crystal  system  functional  remark  result
clean W(110)  tetrakis(dimethylamido)hafnium adsorbed on a full inhibitor layer of pyrrole (bound by pyrrole → C4H4N* + ½ H2; 4.7 per nm²), simulation cell cross-section 1.48 nm²  r2SCAN+rVV10  -  shortest intermolecular H···H contact (molecule to inhibitor) 2.02 Å; h(Hf) of the precursor above the uppermost heavy atom of the unperturbed layer 1.2 Å; total Bader charge of the adsorbed molecule 0.00 e
amorphous In-Ga-Zn oxide (In:Ga:Zn = 3:1:2)  H atom (neighbours Zn at 1.69 Å (which has 3 O), Zn at 1.96 Å (4 O); nearest O at 2.34 and 2.52 Å) with the most spin in its sphere at an O vacancy holding two H (charge +1; as two H on metals; the missing O was bonded to 2 In, 1 Ga and 1 Zn; nearest metals In at 2.1 Å, In at 2.1 Å, Ga at 2.3 Å, Zn at 2.8 Å and Ga at 3.3 Å)  r2SCAN  a learned potential made the glass; this form is never the stable one in HSE06  ¹H isotropic hyperfine parameter a 824 MHz; smallest-magnitude principal value of the ¹H hyperfine tensor 823 MHz; ¹H HFCC (intermediate-magnitude principal component) 824 MHz; strongest principal hyperfine coupling to the hydrogen-1 nucleus 826 MHz
CH2CCHC(CH2)OH_ad → CH2CCHC(CH2)O_ad + H_ad on PtSi (011) (Si-terminated, axes b < a < c)  -  optB88-vdW//rev-vdW-DF2  not checked against measurements  energy of reaction with all species adsorbed separately -0.81 eV
bare Ru(0001)  surface Ru atom (bonded to 9 Ru, and to O and Ru of the adsorbate; 0.1 Å above the adsorbate-free surface's top heavy atom; one of 2 alike) beside reacted RuO4 (split into O2Ru (on Ru) and 2 × O (on Ru)), coverage 0.99 per nm²  RPBE ΔSCF on r2SCAN+rVV10 geometries  its lab check passed, but had no case like this; other products may be lower  Ru 3d5/2 core-level binding energy relative to EF (calibrated against one experimental peak) 280.09 eV; Ru 3d5/2 CLS relative to the substrate component 0.10 eV
SiF2 on hydroxylated α-Al2O3(0001) with 15.3 bridging OH per nm²  coverage 0.73 × 10¹⁴ cm⁻², molecular state  ωB97M-V//r2SCAN+rVV10  not checked against measurements  electronic adsorption energy ΔE_ads, exothermic negative -1.36 eV
fragmentation pathway [NH2OH]⁺ → H2NO + [H]⁺ (gas phase)  parent molecule: hydroxylamine  ωB97M-V//ωB97X-D3(BJ)  not checked against measurements  energy change on dissociation at 0 K 7.54 eV
the reaction SiH2I2* → SiH2I* + I* on Mo(110)  -  rev-vdW-DF2  this method missed its lab check; it probably has a faster way to split; no saddle, as the path falls straight to the products; a reactant or product has no intact minimum; further bonds break past the saddle  maximum energy along the proposed reaction path, relative to the gas-phase reactant -3.86 eV
cyclo[CCCH2CH2CCCH2CH]* + * → cyclo[CCCH2CHCCCHCH2]* + H* over Rh(211)  -  optB88-vdW//rev-vdW-DF2  not checked against measurements  energy of reaction with all species adsorbed separately -0.02 eV
F-covered Ti(0001) (7.6 F atoms per nm² on the terrace)  etch step *TiF + *F → TiF2(g) (the Ti is an adatom, and takes F from the terrace), 1.19 nm^2 surface supercell  r2SCAN+rVV10  not checked against measurements; r2SCAN+rVV10's magnetism here may be an artefact; the initial surface has a lower form  surface reaction energy before product desorption 0.36 eV; reaction energy to the most stable adsorbed product state found 0.16 eV
gas-phase dissociative ionization e⁻ + Co(EtCp) → Co + EtCp⁺ + 2 e⁻  -  ωB97M-V//ωB97X-D3(BJ)  not checked against measurements; unsure, as CCSD(T) disagrees; a ground state's spin is unsure  thermodynamic energy threshold E_thr at 0 K 10.87 eV
decomposition of SiCl2I2* into SiClI2* and Cl* over the Mo/Si-terminated (110) facet of MoSi2 in its tetragonal phase  -  r2SCAN+rVV10//rev-vdW-DF2  the same calculation in rev-vdW-DF2 missed its lab check  forward barrier Ea,fwd, referenced to the adsorbed reactant 0.32 eV; TS energy vs. gas-phase reactant -2.30 eV
reaction Ni(tmeda)Cl2* + SiCl3* → Ni(tmeda)Cl* + SiCl4* on Ni/Si-terminated NiSi(111)  tmeda: tetramethylethylenediamine  RPBE//rev-vdW-DF2  this method puts whole depositions too far uphill  energy of reaction with all species adsorbed separately -0.53 eV
C14 HfAl2  after r2SCAN structural relaxation  HSE06  -  G/A (ballistic) across (0001) 0.185 ×10¹⁵ S/m²; G/A (ballistic) across (10-10) 0.176 ×10¹⁵ S/m²; G/A (ballistic) across (11-20) 0.179 ×10¹⁵ S/m²; G/A (ballistic) across (10-11) 0.184 ×10¹⁵ S/m²
gaseous Pb(OH)3⁻  singlet, anion of: trihydroxolead  ωB97X-D3(BJ)  -  zero-point energy EZP 1.025 eV; smallest harmonic wavenumber 123 cm-1; highest vibrational frequency in the harmonic approximation 3855 cm-1
clean NiO(100)  etch step *OH + *OH → *O + H2O(g) (H2O forming from OH and a neighbouring OH; once the site has reacted with 2 HCl), 1.38 nm^2 surface supercell  r2SCAN+rVV10  not checked against measurements; no Hubbard U; other bonds change too; the initial surface may have a lower form  reaction energy to separated products at the most favorable site found 1.14 eV
Sb in place of one Ir atom 2.2 Å below the Ir(111) surface  -  rev-vdW-DF2  -  Sb z-coordinate relative to the top atoms of the clean slab (positive towards vacuum) -2.08 Å; Sb offset from the lattice site 0.10 Å; Sb–Ir nearest-neighbour distance 2.73 Å; partial charge on Sb from Bader analysis 1.05 e; Δr_max (host atoms) 0.12 Å